Formula & Space group & Case & Functional & Result & experiment \\
\hline
W2C & Pbcn & - & GGA-PBEsol & E$_f$ -0.1 eV/atom & W2C (P-3m1): formation enthalpy = -26.4 kJ/mol (298 K) \\
greenockite (cadmium sulfide) & - & (11-20) surface plane, 12.6 Å film & r²SCAN & CBM depth below vacuum 4.3 eV & CdS (P63mc): electron affinity = 4.5 eV \\
GeSn$_7$ & P-43m & - & LDA & average DOS within approximately ±0.4 eV of the Fermi level 0.117 states/eV per atom & - \\
GaInS$_2$ & R3m & Si$_\text{Ga}$ defect, 1 in 7 & PBE+D3(BJ) & substitution energy 1.8 eV & - \\